Calculated properties

K3VO4 in P213 by r²SCAN => crystal density 2.73 g/cm^3, energy relative to competing phases 17 meV per atom, E$_{coh}$ per atom 4.68 eV per atom
Ce3Ru2B2N3 in I4/mmm by r2SCAN+rVV10 => volume 13.9 A^3/atom
Y$_4$Zr$_3$O$_{12}$ in P$\bar{1}$ by r2SCAN+rVV10 => volume 13.2 A^3/atom
Ti5Nb5Ge6 in P-6 by GGA-PBEsol => magnetic moment 0.00 μ_B/atom